Within r²SCAN, Ti-site Ru at the (131) twin boundary in the C54 phase of TiSi<sub>2</sub> (Ti replaced by the solute 1.3 Å from the plane of the boundary, one solute every 0.73 nm², axes a, b, c in order of increasing length) (remark: not checked against measurements) is found to have a segregation energy from a substitutional site in bulk TiSi2 (negative if bound) of 0.20 eV.